First-principles data

Task: estimate the rMS-RPBEl result for YTiCu (space group P4/nmm) (on the lattice of YScCu).
Answer: total magnetic moment per atom 0.1 μB per atom